1. amorphous SiO$_2$ slab bearing 4.1 OH per square nanometer of surface, band of the symmetric Si-Cl stretch of Cl bonded to Si (one mode per cell) at the reacting site after the step O-H* + SiHCl3 → O-SiHCl2* + HCl, cell covering 1.5 square nanometres: rev-vdW-DF2 (remark: such values missed their lab check in r2SCAN+rVV10; one small patch, and a learned potential made the glass; the product may have lower forms; less sure, as it couples to atoms that were held) harmonic wavenumber 484 cm-1